According to r2SCAN, YSc2Ir in No. 62 has a PDOS(EF) of yttrium 4d orbitals per eV per atom of Y of 0.96, a PDOS(EF) of scandium 3d orbitals per eV per atom of Sc of 0.97 and a PDOS(EF) of iridium 5d orbitals per eV per atom of Ir of 0.18.
At the r²SCAN+rVV10 level, Y2BiS in R-3m shows a PDOS(EF) of yttrium 4d orbitals per eV per atom of Y of 0.65, a PDOS(EF) of bismuth 6s orbitals per eV per atom of Bi of 0.007, a PDOS(EF) of bismuth 6p orbitals per eV per atom of Bi of 0.16 and a PDOS(EF) of sulfur 3p orbitals per eV per atom of S of 0.059.
At the r2SCAN level, Au5AlSn in No. 15 shows a PDOS(EF) of gold 5d orbitals per eV per atom of Au of 0.087, a PDOS(EF) of aluminum 3p orbitals per eV per atom of Al of 0.33, a PDOS(EF) of tin 5s orbitals per eV per atom of Sn of 0.095 and a PDOS(EF) of tin 5p orbitals per eV per atom of Sn of 0.45.
According to r2SCAN, Cu7AlSe8 in No. 5 has a PDOS(EF) of copper 3d orbitals per eV per atom of Cu of 0.56, a PDOS(EF) of aluminum 3p orbitals per eV per atom of Al of 0.062 and a PDOS(EF) of selenium 4p orbitals per eV per atom of Se of 0.81.
According to r2SCAN, V2NiPt3 in No. 25 has a PDOS(EF) of vanadium 3d orbitals per eV per atom of V of 1.03, a PDOS(EF) of nickel 3d orbitals per eV per atom of Ni of 0.59 and a PDOS(EF) of platinum 5d orbitals per eV per atom of Pt of 0.27.
At the r2SCAN level, Yb2S3 in No. 62 shows a PDOS(EF) of ytterbium 5d orbitals per eV per atom of Yb of 0.058, a PDOS(EF) of ytterbium 4f orbitals per eV per atom of Yb of 1.47 and a PDOS(EF) of sulfur 3p orbitals per eV per atom of S of 0.30.
At the r2SCAN level, Ca2PdZn4Ga3 in No. 115 shows a PDOS(EF) of calcium 3d orbitals per eV per atom of Ca of 0.39, a PDOS(EF) of palladium 4d orbitals per eV per atom of Pd of 0.24, a PDOS(EF) of zinc 3d orbitals per eV per atom of Zn of 0.013, a PDOS(EF) of gallium 4s orbitals per eV per atom of Ga of 0.039 and a PDOS(EF) of gallium 4p orbitals per eV per atom of Ga of 0.56.
At the r²SCAN+rVV10 level, La4PtAsTe2 in No. 10 shows a PDOS(EF) of tellurium 5p orbitals per eV per atom of Te of 0.084.
According to r2SCAN, Ti2AlO in No. 194 has a PDOS(EF) of titanium 3d orbitals per eV per atom of Ti of 1.03, a PDOS(EF) of aluminum 3p orbitals per eV per atom of Al of 0.084 and a PDOS(EF) of oxygen 2p orbitals per eV per atom of O of 0.15.
According to r2SCAN, Rh3Pt in No. 221 has a PDOS(EF) of rhodium 4d orbitals per eV per atom of Rh of 1.54 and a PDOS(EF) of platinum 5d orbitals per eV per atom of Pt of 1.06.
At the r2SCAN level, Y5Pt2 in No. 15 shows a PDOS(EF) of yttrium 4d orbitals per eV per atom of Y of 1.16 and a PDOS(EF) of platinum 5d orbitals per eV per atom of Pt of 0.14.
At the r2SCAN level, Ni6In2C in Fm-3m shows a PDOS(EF) of nickel 3d orbitals per eV per atom of Ni of 0.85, a PDOS(EF) of indium 5s orbitals per eV per atom of In of 0.027, a PDOS(EF) of indium 5p orbitals per eV per atom of In of 0.39 and a PDOS(EF) of carbon 2p orbitals per eV per atom of C of 0.42.